A (101) film of Ti$_{3}$TaMn$_{2}$ (about 11 Å thick (on the ordered crystal's own axes)) was studied in DFT-PBEsol, where its net magnetic moment equals 0.2 μB/atom.
La$_{3}$Ag$_{2}$Zn (110) (#123) (10.6 Å film) was studied in DFT-HSE06 (remark: doubtful: it includes the strain energy of another functional's geometry), where its surface energy equals 0.8 J/m2.
NiB (Cmcm) was studied in DFT-HSE06, where its density of states within about 0.4 eV of the Fermi level equals 0.196 states/eV per atom.
Mg$_{5}$Rh$_{6}$Cu (001) (#71) (6.5 Å film) was studied in DFT-PBEsol, where its density of states within about 0.2 eV of the Fermi level equals 1.367 states/eV per atom.
Within DFT-r2SCAN, Sr$_{2}$CaMg$_{3}$ (110) (#123) (5.7 Å film) is found to have a surface energy of 0.5 J/m2.
HfZrTa$_{2}$Se$_{8}$ (#12) was studied in DFT-r2SCAN, where its density of states within about 0.4 eV of the Fermi level equals 0.364 states/eV per atom.
Y$_{3}$RhPd$_{2}$InSn$_{2}$ (010) (#38) (6.6 Å film) was studied in DFT-r2SCAN, where its surface energy equals 1.4 J/m2.
The point defect Ta$_\text{Ag}$ in AgNCO (#11) (1 in 8) was studied in r2SCAN+D3(BJ) (remark: doubtful), where its largest spin moment on one atom equals 0.725 μB.